[PET-OMat-S (machine-learned potential)] Mn12Ge5 (R32), neutral vacancy on the Ge sublattice (11-fold site), Mn-rich environment, 34 atoms per supercell: E_f = 1.56 eV
[r²SCAN-L] SrMgCu2 (P63/mmc), neutral C interstitial, 32-atom cell, from the pure elements (remark: doubtful: it includes the strain energy of another functional's geometry): E_f = 1.57 eV
[PET-OMAD-S (machine-learned potential)] ordered Sb2Se0.5Te2.5, neutral vacancy on the Sb sublattice (next to 2 Se and 4 Te) in a sheet, 20-atom host supercell, chemical potentials taken from the elemental phases: E_f = 1.28 eV
[MACE-MPA-0 (machine-learned potential)] Ba2OsHO6 (Cm), neutral vacancy on the O sublattice (site 4 of 5), 30-atom host supercell, chemical potentials taken from the elemental phases (remark: not the ground state): E_f = 3.04 eV